1. Zr$_{6}$AuSn (No. 200), gallium at the tin position, substitution level 1/4: r²SCAN-L (remark: doubtful: it includes the strain energy of another functional's geometry) ΔE$_{sub}$ 0.21 eV
2. gadolinium pyrosilicate (No. 12), antimony at the silicon position, substitution level 1/6: r2SCAN ΔE$_{sub}$ 6.83 eV